Calculated properties

the gas-phase dissociative ionization e⁻ + Et2S2 → CH3CH2SSCH2 + CH3⁺ + 2 e⁻ (parent molecule: diethyl disulfide) was studied in CCSD(T)//ωB97X-D3(BJ) (remark: not checked against measurements), where its thermochemical threshold energy at 0 K equals 13.37 eV.
Within r2SCAN-D4//ωB97X-D3(BJ), the gas-phase dissociative ionization e⁻ + AlMe3(SMe2) → AlMe2(SMe2)⁺ + CH3 + 2 e⁻ (remark: not checked against measurements) is found to have a thermochemical threshold energy at 0 K of 8.30 eV.
Within PBE0-D3(BJ)//ωB97X-D3(BJ), the gas-phase ion-pair formation e⁻ + Ni(MeCp)(allyl) → Ni(MeCp)⁺ + allyl⁻ + e⁻ (remark: not checked against measurements; the double hybrid and the other functionals disagree; a ground state's spin is unsure) is found to have a thermochemical threshold energy at 0 K of 9.11 eV.
Within B2GP-PLYP-D3(BJ)//ωB97X-D3(BJ), the gas-phase ion-pair formation e⁻ + SiH(NH2) → SiH⁺ + NH2⁻ + e⁻ (remark: not checked against measurements) is found to have a thermochemical threshold energy at 0 K of 11.68 eV.